r²SCAN predicts that orthorhombic Ca2IrPdP2 [Pmc21] has a shear modulus of 41 GPa and a Young's modulus of 108 GPa. r2SCAN+rVV10 gives triclinic Ca10AlTi8NbSi10O50 [P-1] a shear modulus of 73 GPa and a Young's modulus of 185 GPa. r2SCAN+rVV10 gives tetragonal CuInSiTe4 [I-4] a shear modulus of 21 GPa and a Young's modulus of 53 GPa. r²SCAN predicts that monoclinic Fe3Ga4 [C2/m] has a shear modulus of 66 GPa and a Young's modulus of 169 GPa. GGA-PBEsol predicts that orthorhombic Ba5Au4 [Cmce] has a shear modulus of 7 GPa and a Young's modulus of 19 GPa. r²SCAN gives hexagonal Pr3Pd2PtAl3 [P-62m] a shear modulus of 35 GPa and a Young's modulus of 93 GPa. r²SCAN gives cubic Sc4OsPt3 [Im-3m] a shear modulus of 47 GPa and a Young's modulus of 128 GPa. r²SCAN gives rhombohedral Y2ReAl3 [R-3m] a shear modulus of 68 GPa and a Young's modulus of 169 GPa. r2SCAN+rVV10 predicts that monoclinic Na2HgS2 [P21/c] has a shear modulus of 12 GPa and a Young's modulus of 33 GPa. r²SCAN gives monoclinic Cu2TiTe3 [C2/m] a shear modulus of 28 GPa and a Young's modulus of 69 GPa. r²SCAN gives RbLaS2 [R-3m] a shear modulus of 23 GPa and a Young's modulus of 59 GPa. r2SCAN+rVV10 gives tetragonal CuGa2AsTe2 [I-4m2] a shear modulus of 33 GPa and a Young's modulus of 84 GPa. r2SCAN+rVV10 gives La3O3Se [R-3] a shear modulus of 44 GPa and a Young's modulus of 113 GPa. r2SCAN+rVV10 predicts that rhombohedral Pt2Te3 [R-3m] has a shear modulus of 37 GPa and a Young's modulus of 93 GPa. r²SCAN gives tetragonal TiV3 [P4/nmm] a shear modulus of 50 GPa and a Young's modulus of 131 GPa. r²SCAN gives orthorhombic Hf3CdN [Cmcm] a shear modulus of 87 GPa and a Young's modulus of 219 GPa.